crystal; system; method; remark; result
α-quartz SiO2(10-10) with 7.6 vicinal silanols per nm²; reaction O-H* + SiH3(NiPr2) → O-SiH3* + HNiPr2 (first ligand exchange), 1.31 nm² cell; rev-vdW-DF2//r²SCAN+rVV10; r2SCAN+rVV10 missed its lab check on barriers; "activation barrier (from an intermediate) 0.15 eV; transition-state energy (relative to the separated reactants) -0.51 eV; reverse barrier (largest rise from a minimum to a saddle) 0.37 eV; overall barrier (largest rise from any state to a later one, desorption included) 0.29 eV"
β-Si3N4(0001) surface with 6.0 NH2/nm² and 6.0 NH/nm²; "reaction N-SiH2(NEt2)* + NH2 → N-SiH2(NEtCHMe)* + NH3 (hydrogen abstraction by a radical; following N-H* + SiH2(NEt2)2 → N-SiH2(NEt2)* + HNEt2; the grafted Si is bonded to one NH of the surface), 1.50 nm² surface cell"; r²SCAN+rVV10; not checked against measurements; "activation barrier (from the adsorbed state) 0.01 eV; transition-state energy (relative to the separated reactants) -0.11 eV; reverse barrier (from the adsorbed products) 0.85 eV; overall barrier (largest rise from any state to a later one, desorption included) 0.16 eV"
H-covered Ge(001)-2×1; "reaction GeH3SiH3(g) + H* → GeH3* + SiH4(g) (exchange with a surface group; the molecule's Ge atom gives one of its own H atoms to the leaving group, and takes the surface's) at a surface Ge atom, 2.56 nm² cell"; rev-vdW-DF2//r²SCAN+rVV10; "not checked against measurements; the saddle covers only part of the step"; "activation barrier (from the adsorbed state) 1.41 eV; transition-state energy (relative to the separated reactants) 1.07 eV; reverse barrier (from the adsorbed products) 1.71 eV; overall barrier (largest rise from any state to a later one, desorption included) 1.41 eV"
Si(001)-(2×1):H; "reaction Ge2H6(g) + H* → GeH3* + GeH4(g) (exchange with a surface group; the molecule's Ge atom gives one of its own H atoms to the leaving group, and takes the surface's) at a surface Ge atom next to Ge, surface cell area 2.36 nm²"; RPBE//r²SCAN+rVV10; not checked against measurements; "activation barrier (largest rise from a minimum to a saddle) 1.26 eV; reverse barrier (largest rise from a minimum to a saddle) 1.54 eV"